Simulation summary

Task: estimate the HSE06 on r²SCAN geometries result for an O atom (bonded to 2 In and 2 Zn; 3.23 Å from the defect) at an O vacancy holding two H (charge +2; as one H on metal and a hydroxyl; the missing O was bonded to 2 Ga and 1 Zn; nearest metals Ga at 1.8 Å, Zn at 1.9 Å, Ga at 2.4 Å, In at 2.8 Å and Zn at 3.6 Å) in InGaZnO$_{4}$ (amorphous, quench rate = 270 K/ps) (remark: such values missed their lab check; a learned potential made the glass; includes a lasting rearrangement of the glass).
Answer: ¹⁷O C_Q -2.60 MHz